Computed values

Formula; Case; Functional; Remark; Bader charge of Pt (ground state) [e]; Bader charge of Pt (with the core hole, counting its charge) [e]; Range of the initial-state Pt 4f7/2 shifts over the like atoms (highest less lowest) [eV]
pristine Pt(111); "surface Pt atom (bonded to 9 Pt, and to C of the adsorbate; 0.1 Å above the adsorbate-free surface's top heavy atom; one of 2 alike) beside the adsorbed product of the step CoCp(CO)2 → Co(C5H5)(CO)* + CO*, coverage 0.94 per nm²"; r2SCAN on r2SCAN+rVV10 geometries; "not fully relaxed in its magnetic state; the product may have lower forms"; 0.04; 0.09; 0.26